Computed values

HISS predicts that the (100) surface plane of ordered Rb0.5K0.5SbS2 (C2) (11.4 Å film) has a computed smallest direct gap of 2.734 eV.
rMS-RPBEl gives a Pd_Cu center in iridium cobalt copper silicide IrCoCuSi (F-43m) (1 in 8) (remark: doubtful: it includes the strain energy of another functional's geometry) a substitution energy of 1.04 eV.